Task: estimate the r²SCAN result for the 2p core orbital of scandium in orthorhombic scandium sulfide (Sc2S3) (space group Fddd) (reference: scandium, in space group 194).
Answer: binding energy from the valence band top 399.43 eV, binding energy shift 1.13 eV, initial state part of the shift -0.25 eV and screening part of the shift 1.38 eV

Q: What does HSE give for the O 1s core level of LaV3O9 (space group P21/m)?
A: The binding energy from the valence band top is 526.61 eV.

Q: What does r²SCAN give for the 1s core orbital of oxygen in rhombohedral gallium aluminum oxide (Ga3AlO6) (space group R-3) (reference: IrO2, in space group 136)?
A: The binding energy from the valence band top is 528.40 eV, the binding energy shift is -1.60 eV, the initial state part of the shift is -3.60 eV and the screening part of the shift is 2.00 eV.

Task: estimate the HSE result for the 3d5/2 core orbital of selenium in rhombohedral Ge4TeSe3 (space group R3m).
Answer: binding energy from the valence band top 53.62 eV